Task: estimate the r2SCAN result for MgZr2Pd9 (space group P4/mmm).
Answer: average Bader volume of Mg 5.6 Å³, average Bader volume of Zr 12.4 Å³ and average Bader volume of Pd 17.6 Å³

Q: What does r2SCAN give for Fe5Co6Ir (space group Cmmm)?
A: The resistivity–mean free path product along the worst axis is 19.1 ×10⁻¹⁶ Ω m² and the spin polarization P of the electric current is 62 %.

Task: estimate the r2SCAN result for Ti3Rh2Pt (space group Cmmm).
Answer: C11 271 GPa, C12 179 GPa, C13 160 GPa, C22 271 GPa, C23 160 GPa and C33 313 GPa

Q: What does r2SCAN give for TaVB (space group Pnma)?
A: The Fermi-level density of states g(E_F) in the presence of SOC is 0.55 per eV per atom and the E_coh (SOC) is 6.76 eV per atom.